First-principles data

HISS run on Si-I, point defect Ta_Si, spin-polarized, total moment 1 μB at charge state 0 and 2 μB at charge state -1 (remark: such barriers missed their lab check, and real ones can be far lower) finished: classical capture barrier from the configuration-coordinate curves (electron capture at charge 0) = 0.98 eV, Marcus capture barrier (electron capture at charge 0) = 0.93 eV
DFT-HSE06 run on α-quartz SiO2 (P3221), interstitial Pt, net spin 1 μB at charge -1 and 0 μB at charge -2, in a metastable form at charge -2 (remark: one charge is never the lowest (negative U); such barriers missed their lab check, and real ones can be far lower) finished: classical capture barrier from the configuration-coordinate curves (electron capture at charge -1) = 0.01 eV, Marcus capture barrier (electron capture at charge -1) = 0.00 eV
DFT-r2SCAN run on 4H-SiC (P63mc), Mg on Si's site, on the quasi-cubic site of Si, net spin 1 μB at charge -1 and 0 μB at charge -2 (remark: such barriers missed their lab check, and real ones can be far lower) finished: classical capture barrier from the configuration-coordinate curves (electron capture at charge -1) = 1.21 eV, Marcus capture barrier (electron capture at charge -1) = 2.24 eV, Marcus capture barrier (hole capture at charge -2) = 0.41 eV
HISS run on wurtzite GaN, point defect Au_i, spin state with total moment 0 μB for defect charge +1 and 1 μB for defect charge 0, metastable form of the defect at charge +1 (remark: such barriers missed their lab check, and real ones can be far lower) finished: classical capture barrier from the configuration-coordinate curves (electron capture at charge +1) = 0.08 eV
DFT-r2SCAN run on monoclinic Ga2O3, point defect Fe_Ga, 6-coordinate Ga site, mean Ga–O bond length 2.00 Å, spin-only moments 5 μB (charge 0) and 4 μB (charge -1) (remark: one charge would lose its carrier to a band; the host also self-traps holes; this level is far from its measurements; such barriers missed their lab check, and real ones can be far lower) finished: classical capture barrier from the configuration-coordinate curves (hole capture at charge -1) = 1.60 eV
DD-r²SCAN run on hafnon (HfO4Si), point defect Vac_Si, spin state with total moment 1 μB for defect charge -1 and 2 μB for defect charge -2, metastable form of the defect at charge -2 (remark: one charge is never the lowest (negative U); such barriers missed their lab check, and real ones can be far lower) finished: classical capture barrier from the configuration-coordinate curves (electron capture at charge -1) = 0.13 eV, Marcus capture barrier (electron capture at charge -1) = 0.08 eV
DFT-HSE06 run on m-HfO2, point defect C_O, O site, CN = 3 (Hf), d_avg = 2.08 Å, M = 0 μB (q = +4), 1 μB (q = +3), metastable at q = +4 (remark: it has rearranged away from the named sites; such barriers missed their lab check, and real ones can be far lower) finished: classical capture barrier from the configuration-coordinate curves (electron capture at charge +4) = 0.97 eV, Marcus capture barrier (electron capture at charge +4) = 0.70 eV
DFT-r2SCAN run on GaInO4Zn (P2/m, no. 10), Vac_Ga-Vac_O pair, no cation disorder, O site with first shell of 2 Ga + 2 Zn at mean distance 1.99 Å, net spin moment 2 μB in charge state +1 and 1 μB in charge state 0 (remark: one charge is never the lowest (negative U); such barriers missed their lab check, and real ones can be far lower) finished: classical capture barrier from the configuration-coordinate curves (electron capture at charge +1) = 0.79 eV, Marcus capture barrier (electron capture at charge +1) = 1.04 eV, classical capture barrier from the configuration-coordinate curves (hole capture at charge 0) = 0.05 eV, Marcus capture barrier (hole capture at charge 0) = 0.05 eV
DFT-r2SCAN run on bixbyite In2O3 (Ia-3), vacancy of O next to a vacancy of O, net spin 1 μB at charge +3 and 0 μB at charge +2, in a metastable form at charge +3 (remark: one charge is never the lowest (negative U); the pair isn't bound at some charges; from an extrapolated curve; such barriers missed their lab check, and real ones can be far lower) finished: classical capture barrier from the configuration-coordinate curves (electron capture at charge +3) = 0.20 eV
HISS run on HfO4Zr (Pc, no. 7), point defect W_Hf, spin-polarized, total moment 2 μB at charge state 0 and 3 μB at charge state -1 (remark: from an extrapolated curve; such barriers missed their lab check, and real ones can be far lower) finished: classical capture barrier from the configuration-coordinate curves (electron capture at charge 0) = 0.02 eV, Marcus capture barrier (electron capture at charge 0) = 0.02 eV
HISS run on monoclinic O2Zr, point defect Te_O, O site, CN = 4 (Zr), d_avg = 2.21 Å, M = 1 μB (q = +5), 0 μB (q = +4), metastable at q = +5 (remark: it has rearranged away from the named sites; one charge is never the lowest (negative U); an unsure charge correction; the host also self-traps holes; such barriers missed their lab check, and real ones can be far lower) finished: classical capture barrier from the configuration-coordinate curves (hole capture at charge +4) = 0.03 eV, Marcus capture barrier (hole capture at charge +4) = 0.01 eV
DFT-r2SCAN run on rutile TiO2 (P42/mnm), Ag on Ti's site, net spin 0 μB at charge +1 and 1 μB at charge 0 (remark: the same atoms are lower as another defect; depends on the cell's size; from an extrapolated curve; such barriers missed their lab check, and real ones can be far lower) finished: classical capture barrier from the configuration-coordinate curves (electron capture at charge +1) = 0.51 eV